Sn2Rh3Ca (P6mm, hexagonal); r2SCAN; real permittivity ε′ at 633 nm -9.2; imaginary part of the dielectric function at 633 nm 14
Ni6Y12Te (Im-3, cubic); r2SCAN; real permittivity ε′ at 633 nm 2.2; imaginary part of the dielectric function at 633 nm 17
Y2Cu2In (P4/mbm); r2SCAN; real permittivity ε′ at 633 nm -3.4; imaginary part of the dielectric function at 633 nm 15
Zn3Pd7 (C2/m, monoclinic); r2SCAN; real permittivity ε′ at 633 nm -8.7; imaginary part of the dielectric function at 633 nm 22
BiAg5Ba6 (Immm, orthorhombic); r2SCAN; real permittivity ε′ at 633 nm 0.39; imaginary part of the dielectric function at 633 nm 10
BaLa4Se5 (C2/m); r²SCAN+rVV10; real permittivity ε′ at 633 nm 0.56; imaginary part of the dielectric function at 633 nm 2.8
AuNiHf (I4mm, tetragonal); r2SCAN; real permittivity ε′ at 633 nm 15; imaginary part of the dielectric function at 633 nm 13
ZrScAs2 (P4/mmm, tetragonal); r2SCAN; real permittivity ε′ at 633 nm 6.0; imaginary part of the dielectric function at 633 nm 9.4
Sn3IrLa (I4mm, tetragonal); r2SCAN; real permittivity ε′ at 633 nm 1.4; imaginary part of the dielectric function at 633 nm 21
HfZr4N5 (I4/m); r2SCAN; real permittivity ε′ at 633 nm -15; imaginary part of the dielectric function at 633 nm 1.6
GaZn2NiSr (P4/mmm, tetragonal); r2SCAN; real permittivity ε′ at 633 nm 12; imaginary part of the dielectric function at 633 nm 20
Zn3Cu2 (Imma, orthorhombic); r2SCAN; real permittivity ε′ at 633 nm -24; imaginary part of the dielectric function at 633 nm 12
Ga7Al5 (C2/m); r2SCAN; real permittivity ε′ at 633 nm -64; imaginary part of the dielectric function at 633 nm 14
Cu3PS4 (P-43m, cubic); r2SCAN; real permittivity ε′ at 633 nm 9.8; imaginary part of the dielectric function at 633 nm 2.4
GaZnPdSr (R3m, rhombohedral); r2SCAN; real permittivity ε′ at 633 nm -8.9; imaginary part of the dielectric function at 633 nm 8.0
AgCu4La (F-43m, cubic); r2SCAN; real permittivity ε′ at 633 nm -1.9; imaginary part of the dielectric function at 633 nm 22
Sc8Ge3BiTe4 (R-3m); r2SCAN; real permittivity ε′ at 633 nm 4.4; imaginary part of the dielectric function at 633 nm 15
PtTi5Sb3 (P63/mcm, hexagonal); r2SCAN; real permittivity ε′ at 633 nm -0.73; imaginary part of the dielectric function at 633 nm 18
RhNiLa (P-6m2, hexagonal); r2SCAN; real permittivity ε′ at 633 nm 2.8; imaginary part of the dielectric function at 633 nm 28
Zr3Hf2Sc (P-62m, hexagonal); r2SCAN; real permittivity ε′ at 633 nm 4.4; imaginary part of the dielectric function at 633 nm 32
BaCu2Zn (Pmmn); r2SCAN; real permittivity ε′ at 633 nm -8.9; imaginary part of the dielectric function at 633 nm 12
Ni2La (P6/mmm, hexagonal); r2SCAN; real permittivity ε′ at 633 nm 1.2; imaginary part of the dielectric function at 633 nm 25
GaAu2Mg3Ca2 (Cm, monoclinic); r2SCAN; real permittivity ε′ at 633 nm -7.0; imaginary part of the dielectric function at 633 nm 15
Ag4LaBa (Pmmm, orthorhombic); r2SCAN; real permittivity ε′ at 633 nm -8.4; imaginary part of the dielectric function at 633 nm 12
Y5GeSe4 (Immm, orthorhombic); r2SCAN; real permittivity ε′ at 633 nm 2.6; imaginary part of the dielectric function at 633 nm 4.4
PtIrBa2Ge (P4/nmm, tetragonal); r2SCAN; real permittivity ε′ at 633 nm 6.9; imaginary part of the dielectric function at 633 nm 9.6
Mn4VZr (R3m, rhombohedral); r2SCAN; real permittivity ε′ at 633 nm 3.2; imaginary part of the dielectric function at 633 nm 28
BiP (C2/m, monoclinic); r²SCAN+rVV10; real permittivity ε′ at 633 nm -3.6; imaginary part of the dielectric function at 633 nm 11
Ir2MgSi (Cmcm, orthorhombic); r2SCAN; real permittivity ε′ at 633 nm 2.2; imaginary part of the dielectric function at 633 nm 11
InSn2Se4 (I-42d); r²SCAN+rVV10; real permittivity ε′ at 633 nm 11; imaginary part of the dielectric function at 633 nm 10
PtZrLa (P4/nmm, tetragonal); r2SCAN; real permittivity ε′ at 633 nm 0.56; imaginary part of the dielectric function at 633 nm 20
Zn4PtPd5 (P4/mmm, tetragonal); r2SCAN; real permittivity ε′ at 633 nm -8.1; imaginary part of the dielectric function at 633 nm 14